Q: What does r2SCAN give for Ni5Pd(10-10) surface in P-62m (7.5 Å thin film)?
A: The net magnetic moment is 0.7 μB per atom.

Q: What does HSE06 give for MnAgSe2(11-20) surface in R3m (3.7 Å thin film) (remark: not the ground state)?
A: The net magnetic moment is 1.0 μB per atom.

Q: What does HSE06 give for MnSrSi(100) surface in P4/nmm (5.9 Å thin film)?
A: The net magnetic moment is 1.0 μB per atom.

Q: What does r2SCAN give for GdSr2O4(100) surface in Pbam (12.2 Å thin film)?
A: The net magnetic moment is 0.9 μB per atom.

Task: estimate the HSE03 result for MnRaSbF(101) surface in P4/nmm (8.2 Å thin film) (remark: not the ground state).
Answer: net magnetic moment 1.2 μB per atom

Task: estimate the HSE06 result for CoNa3O2(100) surface in P4_2/mnm (4.6 Å thin film).
Answer: net magnetic moment 0.3 μB per atom

Q: What does r2SCAN give for Ni2Co(110) surface in C2/c (10.6 Å thin film)?
A: The net magnetic moment is 1.1 μB per atom.

Q: What does SOGGA give for CoRh4 in C2/m?
A: The net magnetic moment is 0.4 μB per atom.

Q: What does r2SCAN give for ErSeO3Cl in Pnma?
A: The net magnetic moment is 0.5 μB per atom.

Task: estimate the PBEsol+SOC result for InPd2Gd2 in P4/mbm.
Answer: net magnetic moment 2.8 μB per atom

Task: estimate the optPBE-vdW result for CrLaCl6 in Fm-3m.
Answer: net magnetic moment 0.4 μB per atom

Q: What does BEEF-vdW give for Co2FeScSb2(100) surface in Pmn2_1 (8.3 Å thin film)?
A: The net magnetic moment is 0.5 μB per atom.